Calculated properties

Crystal & Space group & Functional & Volume [Å³ per atom] \\
\hline
VCoP & Pnma & DFT (PBE) & 11 \\